With r²SCAN, we obtain for V5W3Pd4 (Imm2) a total energy with respect to the I4mm configuration with 50% unlike-atom pairs of -86.81 meV per atom.